Zr2Mg (space group I4/mmm), on the lattice of Zr2Cd
functional: LDA+SOC
DOS near EF (about ±0.2 eV): 0.979 states/eV per atom
⟨vF⟩: 2.989 10⁵ m/s

Ti6ZnAs2 (space group P-62m)
functional: r2SCAN+SOC
DOS near EF (about ±0.2 eV): 0.668 states/eV per atom

rhombohedral Hf3S2SeTe3 (space group No. 146), (0001) in-plane biaxial strain of -1%
functional: optB88-vdW
DOS near EF (about ±0.2 eV): 0.176 states/eV per atom

orthorhombic AlBNP (space group No. 25), (010) in-plane biaxial strain of -3%
functional: DFT-PBEsol
DOS near EF (about ±0.2 eV): 0.171 states/eV per atom
⟨vF⟩: 8.402 10⁵ m/s
avg. in-plane stress (+ = tension): -4.952 GPa

rhombohedral LaAuPdIn (space group No. 160)
functional: DFT-r2SCAN
DOS near EF (about ±0.2 eV): 0.607 states/eV per atom
⟨vF⟩: 5.392 10⁵ m/s
direction-averaged Drude plasma frequency: 5.048 eV
intraband plasma frequency ωp (E ∥ ab): 5.608 eV
intraband plasma energy for polarisation parallel to the c axis: 3.682 eV
orientationally averaged ρλ figure of merit: 13.01 10⁻¹⁶ Ω m²

orthorhombic RuIr5 (space group No. 65), +3% biaxial strain in (001), no Poisson relaxation
functional: r2SCAN+SOC
DOS near EF (about ±0.2 eV): 0.942 states/eV per atom

Zr4CdSiC2 (space group P-6m2)
functional: DFT-HSE06
DOS near EF (about ±0.2 eV): 0.299 states/eV per atom

Heusler GdPd2In, (001) in-plane biaxial strain of +1%
functional: optB88-vdW+U
DOS near EF (about ±0.2 eV): 0.574 states/eV per atom
⟨vF⟩: 6.319 10⁵ m/s
spin polarization near EF: 3.44 %
max. atomic spin moment ms: 6.914 Bohr magnetons
E_strained − E_unstrained: 1.051 meV/atom
avg. in-plane stress (+ = tension): 0.975 GPa

NbRu3 (space group Pmm2)
functional: DFT (LDA)
DOS near EF (about ±0.2 eV): 1.045 states/eV per atom
⟨vF⟩: 3.643 10⁵ m/s

tetragonal ZrIrNiSi2 (space group No. 119), in the ZrCoNiSi2 lattice
functional: SCAN
DOS near EF (about ±0.2 eV): 0.510 states/eV per atom

hexagonal Zr2HfN (space group No. 194), in the Zr2TiN lattice
functional: r2SCAN+D3(BJ)-ATM
DOS near EF (about ±0.2 eV): 0.750 states/eV per atom

tetragonal SrRhSi6 (space group No. 123)
functional: WC
DOS near EF (about ±0.2 eV): 0.183 states/eV per atom

MgZr2Rh (space group P4mm), at 6 GPa
functional: DFT-r2SCAN
DOS near EF (about ±0.2 eV): 0.435 states/eV per atom
⟨vF⟩: 4.402 10⁵ m/s

cubic VPd2Al (space group No. 225), in the VNi2Al lattice
functional: DFT-PBEsol
DOS near EF (about ±0.2 eV): 1.004 states/eV per atom
⟨vF⟩: 2.774 10⁵ m/s
max. atomic spin moment ms: 0.000 Bohr magnetons

tetragonal Sc2AuIn (space group No. 123)
functional: TASK
DOS near EF (about ±0.2 eV): 0.559 states/eV per atom

tetragonal Fe4Pt5 (space group No. 139)
functional: DFT-r2SCAN
DOS near EF (about ±0.2 eV): 0.802 states/eV per atom
spin polarization near EF: -55.11 %
max. atomic spin moment ms: 3.340 Bohr magnetons

orthorhombic CaLaAu4 (space group No. 44)
functional: HISS
DOS near EF (about ±0.2 eV): 0.485 states/eV per atom

Hf3NbC2N2 (space group P4/mmm)
functional: DFT (LDA)
DOS near EF (about ±0.2 eV): 0.297 states/eV per atom

rhombohedral LaIr (space group No. 166)
functional: HSEsol
DOS near EF (about ±0.2 eV): 0.522 states/eV per atom

cubic SrAlO3 (space group No. 221), under +4.5% shear between [110] and [001]
functional: WC
DOS near EF (about ±0.2 eV): 0.724 states/eV per atom
E_strained − E_unstrained: 5.214 meV/atom
τ: 3.567 GPa

Y2Ni2Te (space group P-6m2), +2% biaxial strain in the (0001) plane
functional: AM05
DOS near EF (about ±0.2 eV): 1.181 states/eV per atom

tetragonal Ni6SiAs (space group No. 123), in the Ni6SiSb lattice
functional: HISS
remark: doubtful: the average over energy may be far from the value at the Fermi level itself, and can even change the other way
DOS near EF (about ±0.2 eV): 0.296 states/eV per atom

La3NiAg2 (space group P4/mmm)
functional: WC
DOS near EF (about ±0.2 eV): 1.083 states/eV per atom

orthorhombic Ir5Pt (space group No. 65)
functional: HSE12s
DOS near EF (about ±0.2 eV): 0.796 states/eV per atom
VRH shear modulus G: 220.9 GPa
Young's modulus (Voigt–Reuss–Hill average): 555.5 GPa
ν (Hill average): 0.257
longitudinal sound velocity vl (polycrystalline): 5.449 km/s
vt (polycrystal): 3.115 km/s